Within DFT (r2SCAN), BaSr2SnO in No. 123 is found to have a formation energy per atom of -1.6 eV/atom. Ge4S5Se3 in Pm was studied in DFT (LDA) (remark: doubtful: it includes the strain energy of another functional's geometry), where its formation energy per atom equals -0.3 eV/atom. Mg2ScZn6 in No. 191 was studied in DFT (r2SCAN), where its formation energy per atom equals -0.2 eV/atom. L11 PdPt in R-3m was studied in DFT (r2SCAN), where its formation energy per atom equals 0.0 eV/atom. Zr4CuSnC2 in No. 187 was studied in DFT (LDA) (remark: doubtful: it includes the strain energy of another functional's geometry), where its formation energy per atom equals -0.6 eV/atom. Within PET-OMat-S (machine-learned potential), Ba2SrLa3Ca6 in I4mm is found to have a formation energy per atom of 0.1 eV/atom. KNaTeCl6 in No. 149 was studied in DFT-PBEsol, where its formation energy per atom equals -1.3 eV/atom. Nb3MoRu2 in No. 65 was studied in hybrid DFT (HSE06) (remark: doubtful: it includes the strain energy of another functional's geometry), where its formation energy per atom equals -0.4 eV/atom. Within DFT-PBEsol, NaScH4 in No. 63 is found to have a formation energy per atom of -0.2 eV/atom. TiRu3 in Pm-3m was studied in DFT (r2SCAN), where its formation energy per atom equals -0.2 eV/atom. SrPtAs in No. 187 was studied in PBEsol+SOC, where its formation energy per atom equals -1.0 eV/atom. TiNbSi in No. 129 was studied in DFT-PBEsol, where its formation energy per atom equals -0.6 eV/atom. AlPO4 in P21 was studied in MACE-MPA-0 (machine-learned potential), where its formation energy per atom equals -2.8 eV/atom. In the lab, AlPO4 (phase not stated) shows a formation enthalpy of -1733.8 kJ/mol, or -2.9949 eV/atom (single crystal, 298 K). Within rev-vdW-DF2, strontium germanate in No. 221 is found to have a formation energy per atom of -2.4 eV/atom. HfZrCo4 in F-43m was studied in WC, where its formation energy per atom equals -0.4 eV/atom. SrHSCl in P63mc was studied in DFT-PBEsol, where its formation energy per atom equals -1.5 eV/atom. Ca2IrAgC in P4/mmm was studied in PET-OMat-S (machine-learned potential), where its formation energy per atom equals -0.3 eV/atom. Sc4CS3 in No. 139 was studied in r2SCAN+SOC, where its formation energy per atom equals -1.8 eV/atom. Pd5In in No. 155 was studied in DFT (r2SCAN), where its formation energy per atom equals -0.3 eV/atom. Ca2CuAl7 in P4mm was studied in SG4, where its formation energy per atom equals -0.2 eV/atom. Within hybrid DFT (HSE06), Sc4As3S in No. 65 is found to have a formation energy per atom of -1.7 eV/atom. Within hybrid DFT (HSE06), CdZnTe2 in Pmc21 is found to have a formation energy per atom of -0.6 eV/atom. Within DFT (r2SCAN), LiCrBr4 in No. 82 is found to have a formation energy per atom of -1.2 eV/atom. Ca3Al2S6 in R3 was studied in r2SCAN+rVV10, where its formation energy per atom equals -1.8 eV/atom. Within WC, LiFeZrSnO6 in R3 (remark: not the ground state; doubtful: it includes the strain energy of another functional's geometry) is found to have a formation energy per atom of -2.1 eV/atom. Hf4Ir4BiSb3 in P-43m was studied in hybrid DFT (HSE06), where its formation energy per atom equals -1.1 eV/atom. Within mBEEF, ZnAlInTiO6 in No. 146 is found to have a formation energy per atom of -2.5 eV/atom. Within SOGGA, Cd2OS in Pnma (remark: doubtful: it relaxed to a cell whose proportions differ from the given one's by over 8%) is found to have a formation energy per atom of -0.7 eV/atom. Within rSCAN, ZrTi2Pd3Si3 in No. 156 (remark: doubtful: it includes the strain energy of another functional's geometry) is found to have a formation energy per atom of -0.7 eV/atom. Cd2HgZn3Se6 in No. 156 was studied in MACE-MPA-0+D3(BJ) (machine-learned potential), where its formation energy per atom equals -0.5 eV/atom. ordered Sn0.4Si0.1Ge0.5 in No. 8 was studied in DFT-PBEsol, where its formation energy per atom equals 0.1 eV/atom. Within vdW-DF-C09, scandium niobate in No. 30 (remark: doubtful: it includes the strain energy of another functional's geometry) is found to have a formation energy per atom of -3.4 eV/atom.